| Crystal | Space group | Functional | Result |
|---|---|---|---|
| rubidium protactinium iridium oxide RbPaIrO6 | No. 74 | r2SCAN | average volume per atom 17 Å³ per atom |
| potassium copper neptunium telluride K2Cu2NpTe4 | No. 12 | r²SCAN+rVV10 shifted to the HSE06 gap | static index of refraction (electronic only) 2.99; high-frequency dielectric constant ε∞ 8.94; refractive index at 589 nm 2.36; long-wavelength birefringence 0.654; double refraction for 589 nm light 1.105; absorption threshold for vertical transitions at α = 1 μm⁻¹ 0.77 eV |
| scandium bismuth selenide Sc2BiSe | No. 166 | r2SCAN | B0 74 GPa |
| filled skutterudite PrFe4P12 | - | r2SCAN | Pr 5d partial density of states at the Fermi level per eV per Pr atom 0.062; Fe 3d partial density of states at the Fermi level per eV per Fe atom 0.72; P 3p partial density of states at the Fermi level per eV per P atom 0.24 |